Calculated properties

- Zn/Hf co-substituted wurtzite AlN with cation-site fractions of 16.7% Zn and 16.7% Hf, (0001) film, +3% epitaxial strain, one Al<sub>32</sub>Zn<sub>8</sub>Hf<sub>8</sub>N<sub>48</sub> SQS supercell: r²SCAN+rVV10 average Born dynamical charge of Al transverse to the c axis 2.64 e, mean Z*<sub>33</sub> of Al (3 ∥ c) 2.83 e, average Born dynamical charge of Zn transverse to the c axis 1.90 e, mean Z*<sub>33</sub> of Zn (3 ∥ c) 2.01 e, average Born dynamical charge of Hf transverse to the c axis 3.60 e, mean Z*<sub>33</sub> of Hf (3 ∥ c) 4.36 e
- wurtzite-type Al<sub>0.75</sub>Sc<sub>0.25</sub>N with yttrium substituted on 16.7% of the cation sites, (0001) film, -1% epitaxial strain, one Al<sub>28</sub>Sc<sub>12</sub>Y<sub>8</sub>N<sub>48</sub> SQS supercell: r²SCAN+rVV10 average Born dynamical charge of Al transverse to the c axis 2.64 e, mean Z*<sub>33</sub> of Al (3 ∥ c) 2.72 e, average Born dynamical charge of Y transverse to the c axis 3.24 e, mean Z*<sub>33</sub> of Y (3 ∥ c) 3.36 e, average Born dynamical charge of Sc transverse to the c axis 3.02 e, mean Z*<sub>33</sub> of Sc (3 ∥ c) 3.28 e
- wurtzite-type Al<sub>0.75</sub>Sc<sub>0.25</sub>N with yttrium substituted on 8.33% of the cation sites, (0001) film, -3% epitaxial strain, one Al<sub>32</sub>Sc<sub>12</sub>Y<sub>4</sub>N<sub>48</sub> SQS supercell: r²SCAN+rVV10 average Born dynamical charge of Al transverse to the c axis 2.61 e, mean Z*<sub>33</sub> of Al (3 ∥ c) 2.71 e, average Born dynamical charge of Y transverse to the c axis 3.26 e, mean Z*<sub>33</sub> of Y (3 ∥ c) 3.30 e, average Born dynamical charge of Sc transverse to the c axis 3.07 e, mean Z*<sub>33</sub> of Sc (3 ∥ c) 3.19 e
- tetragonal ZrO<sub>2</sub> in P42/nmc with Al at 12.5% and Ge at 6.25% of the cation sites and O vacancies at 3.12% of the O sites for charge neutrality, fully relaxed Zr<sub>26</sub>Al<sub>4</sub>Ge<sub>2</sub>O<sub>62</sub> supercell, one special quasi-random structure: r²SCAN+rVV10 (remark: the tetragonal cell is distorted, and is tetragonal only on average) average Born effective charge of Al 3.22 e, average Born effective charge of Zr 5.24 e, average Born effective charge of Ge 4.10 e, average Born effective charge of O -2.54 e